First-principles data

hexagonal Sc4InGeN2 in P-6m2, no. 187 by DFT-r2SCAN → worst-axis resistivity scaling figure of merit ρ_0 × λ 125 ×10⁻¹⁶ Ω m²
hexagonal La3Y2Sn3 in P63/mcm, no. 193 by DFT-r2SCAN → average Bader volume of La 29.4 Å^3, average Bader volume of Y 19.4 Å^3, average Bader volume of Sn 43.0 Å^3
orthorhombic La2RuGe3 in Fmmm, no. 69 by DFT-r2SCAN → reflectivity (450 nm) 44 %, reflectivity (550 nm) 48 %, reflectivity (633 nm) 48 %, reflectivity (650 nm) 48 %
rhombohedral Tl4Y3NpSe8 in R-3m, no. 166 by r2SCAN+rVV10 → Np magnetic moment 3.69 Bohr magnetons
Ba2InSe4 in P21/m by r2SCAN+rVV10 → elastic stiffness C11 52.6 GPa, elastic stiffness C12 22.1 GPa, elastic stiffness C13 24.2 GPa, elastic stiffness C22 79.2 GPa, elastic stiffness C23 22.6 GPa, elastic stiffness C33 58.5 GPa
hexagonal Y3NiGa3Sn2 in P-62m, no. 189 by DFT-r2SCAN → wavelength of the reflectance dip 480 nm, reflectivity at the dip 49 %
SrNbO2N in P42/mcm by DFT-r2SCAN → average volume per atom 13.2 A^3/atom
tetragonal Sr2CuO2F2 in I4/mmm, no. 139 by DFT-r2SCAN → theoretical energy gap 0.18 eV
tetragonal Mn2VAl in P4/mmm, no. 123 by DFT-r2SCAN → Mn 3d partial density of states at the Fermi level per eV per Mn atom 0.33, V 3d partial density of states at the Fermi level per eV per V atom 0.32, Al 3p partial density of states at the Fermi level per eV per Al atom 0.21
orthorhombic K3(O2)2Cl in Immm, no. 71 by DFT-r2SCAN → net magnetization 0.25 Bohr magnetons per atom
Rb2Pb2TeO6 in C2/m by DFT-r2SCAN → heat of formation -1.35 eV atom⁻¹
C4H10CoKN2O7 in P2/c by r2SCAN+U+rVV10 → elastic stiffness C44 4.0 GPa, elastic stiffness C55 10.3 GPa, elastic stiffness C66 0.0 GPa, elastic stiffness C15 1.5 GPa, elastic stiffness C25 0.9 GPa, elastic stiffness C35 -0.5 GPa